Calculated properties

With PBE0-D3(BJ)//ωB97X-D3(BJ), we obtain for the dissociation of gaseous In(CF₃)₂ into In(CF₃) and CF₃ (remark: not checked against measurements) a bond dissociation energy at 0 K of 0.84 eV.

With r²SCAN+rVV10, we obtain for the band of the skeletal bend at C bonded to four Si (mixed with the motion of the slab's own bonds; symmetric Si-C stretch of C bonded to four Si; one mode per cell) at the reacting site after the step SiH2Cl2(g) → SiHCl2* + H* (at the two atoms of one dimer (bare Si and bare C)) on silicon (001) (clean, 2x1 reconstruction) (slab model with a cell area of 2.4 nm²) (remark: the product may have lower forms) a harmonic wavenumber of 580 cm-1 and a harmonic wavenumber with D in place of H of 513 cm-1.